Formula & Space group & Case & Functional & Remark & Result & observed \\
\hline
BaY3InSi2 & Pnma & - & r2SCAN & - & mean atomic volume 27.7 Å^3/atom & - \\
Cs₂Zn₂Sb₄Te₉ & C2/m, No. 12 & - & HSEsol & - & computed minimum direct energy gap 1.04 eV; computed SOC-corrected band gap 0.85 eV; ρ_calc 5.58 g/cm^3; energy relative to competing phases 33 meV/atom & - \\
YCuTeS & P2₁/c, No. 14 & - & r²SCAN+rVV10 & - & ρ_calc 6.06 g/cm^3; energy relative to competing phases 17 meV/atom; energy of cohesion 4.88 eV atom⁻¹ & - \\
Cu2TiO4 & I41/amd & - & r2SCAN & - & net magnetization 0.00 μB per atom & - \\
ZnGaMoO₄ & P4₃22, No. 95 & - & r2SCAN & - & ρ_calc 6.50 g/cm^3; energy of cohesion 4.91 eV atom⁻¹ & - \\
LaFe₂Ge₂ & I4/mmm, No. 139 & (001) face & r2SCAN & - & surface energy σ 1.33 J/m^2 & - \\
TiGeMoS₄ & P1̄, No. 2 & - & r²SCAN+rVV10 & - & net magnetization 0.00 μB per atom & - \\
AgInS₂ & P3m1, No. 156 & - & HSE06 & - & computed minimum direct energy gap 1.97 eV & AgInS2 (chalcopyrite, I-42d): band gap 1.9 eV (direct, at unspecified low temperature, electroreflectance) \\
Be₂GaAl₅Si₂N₁₀ & P2₁, No. 4 & (101̄) face & r2SCAN & - & surface energy σ 1.98 J/m^2 & - \\
Li8Mn3Ge4O15 & Cm & - & r²SCAN+U & - & enthalpy of formation -2.14 eV atom⁻¹ & - \\
Fe₂In₂Th₄GePO₁₀ & P4mm, No. 99 & - & r²SCANh & - & ρ_calc 7.84 g/cm^3; energy relative to competing phases 128 meV/atom & - \\
Ru₂O₂(SO₄) & Pnma, No. 62 & - & r²SCAN+rVV10 & - & mean atomic volume 11.2 Å^3/atom & - \\
LaGeO2(PO4) & P-1 & no spin & r²SCAN+rVV10 & - & mean atomic volume 11.2 Å^3/atom & - \\
Mg₃VN₂Se₂ & P2₁/m, No. 11 & - & r²SCAN+rVV10 & - & computed bandgap 0.00 eV & - \\
LaYTiO₅ & P2₁/c, No. 14 & - & r2SCAN & - & enthalpy of formation -3.71 eV atom⁻¹ & - \\
LiBa₃RuNb₄O₁₅ & Pmc2₁, No. 26 & (101) face & r2SCAN & perhaps lowered by a distortion & surface energy σ 1.08 J/m^2 & - \\
PtSi2O6 & P-1 & - & r2SCAN & - & ρ_calc 4.68 g/cm^3; energy relative to competing phases 40 meV/atom; energy of cohesion 5.74 eV atom⁻¹ & - \\
In₂MoO₅ & P1, No. 1 & - & r²SCAN+U & - & enthalpy of formation -1.91 eV atom⁻¹ & - \\
CrNb21O17 & P4/mmm & - & r2SCAN & the magnetic order is undecided & largest local moment 0.64 μB; saturation magnetisation μ_0M_s 0.01 T; modulus of the electron spin polarization P(EF) 1 %; energy by which FM order is favored over the best competing order 0.4 meV per magnetic atom & - \\
V₃Ni₂Si & Fd3̄m, No. 227 & - & r2SCAN & - & largest local moment 1.23 μB; saturation magnetisation μ_0M_s 0.79 T; modulus of the electron spin polarization P(EF) 13 %; energy by which FM order is favored over the best competing order 10 meV per magnetic atom & - \\
Ag₂BiIO₆ & R3̄, No. 148 & - & HSE06 & - & computed minimum direct energy gap 2.83 eV & - \\
Ta₂Ir₆C & Fm3̄m, No. 225 & - & r2SCAN & - & net magnetization 0.00 μB per atom & - \\
VO(AsO4) & Pnma & - & r2SCAN & - & net magnetization 0.00 μB per atom & - \\
Ca3Zr4As3 & P4/nbm & - & r2SCAN & - & enthalpy of formation -0.88 eV atom⁻¹ & - \\
Mn₅O₈ & P4₃32, No. 212 & - & r²SCAN+U & - & net magnetization 0.69 μB per atom & - \\
Tb2OI2 & R-3m & (10-17) surface & r²SCAN+rVV10 & - & surface energy σ 0.35 J/m^2 & - \\
orthorhombic CoP & - & - & r2SCAN & - & ρ_calc 6.60 g/cm^3; energy relative to competing phases -18 meV/atom; energy of cohesion 4.56 eV atom⁻¹; DOS at the Fermi level 0.31 per eV per atom & density 6.24 g/cm³ (MnP type) \\
Ta₂MnCo₃ & P6₃/mmc, No. 194 & (101̄2) face & r²SCAN+rVV10 & - & surface energy σ 3.08 J/m^2 & - \\
Li₄MnTiTa₃S₉ & R3m, No. 160 & - & r²SCAN+rVV10 & - & mean atomic volume 15.9 Å^3/atom & - \\
Rh3F4 & P-1 & - & r2SCAN & - & mean atomic volume 12.3 Å^3/atom & - \\
MnHBO4 & Cc & - & a learned potential, on a structure that the potential relaxed and DFT didn't & - & V_MLIP (MLIP-relaxed geometry, not DFT-relaxed) 7.64 Å^3/atom; ΔEf with both energy and relaxation from an ML potential instead of DFT -1.867 eV atom⁻¹; MLP-predicted formation energy with respect to competing phases for a structure relaxed by the MLP only, without DFT 131 meV/atom & - \\
LiAlH₄ & Pnc2, No. 30 & (010) face & r2SCAN & - & VBM depth below vacuum 6.56 eV & - \\